Calculated properties

Zn2B2O5 [P-1] / DFT-r2SCAN / CBM effective mass 0.44 m₀
vacancy-ordered double perovskite potassium hexachlorohafnate / r2SCAN+rVV10 / CBM effective mass 1.88 m₀
BiBa2TlS4 [Cm] / r2SCAN+rVV10 / CBM effective mass 0.31 m₀
HgMoO4 (mercury(II) molybdate) [I41/a] / DFT-r2SCAN / CBM effective mass 0.61 m₀